Computed values

r²SCAN+rVV10 predicts that C12H10N2NiO4 [C2/c] has a hole eff. mass (a direction) of 8.7 m_e, a hole mass along the b-axis of 16 m_e and a c-axis hole mass mh,c of 20 m_e.